TiW (space group Cmmm), (100) surface, 9.4 Å film by PBEsol -> surface energy 2.92 J m-2
Sn₂W₂S₄Te₃Se (space group P3m1) by PBEsol (remark: doubtful: it includes the strain energy of another functional's geometry) -> ΔH_mix relative to SnWS₂Se₂ (P3m1) and SnWS₂Te₂ (P3m1) 31.02 meV per atom
AuBe (space group P213), neutral B interstitial, 32-atom cell by r2SCAN -> maximum host-atom displacement 0.256 Å
eta-AuSn4 (space group Ccce), (001) surface, 13.1 Å film by PET-OMat-S (machine-learned potential) -> surface energy 0.41 J m-2
SnSeS (space group Imma), (110)-oriented surface, 8.0 Å film by r2SCAN -> surface energy 0.33 J m-2
TiO₂ (space group Pnma), (010)-oriented surface, 7.5 Å film by HSE03 -> calculated min. direct gap 4.481 eV [measured: bulk TiO2 (anatase, I41/amd): smallest direct gap 3.5 eV]
L12 ScIn₃, (111)-oriented surface, 10.3 Å film by LDA (remark: doubtful: it includes the strain energy of another functional's geometry) -> surface energy 0.84 J m-2
BiAuO₃ (space group Ama2), (010)-oriented surface, 19.8 Å film by PBEsol -> ⟨dNN⟩ 2.045 Å, slab thickness between the outermost nuclei 17.51 Å, min. internuclear distance 1.941 Å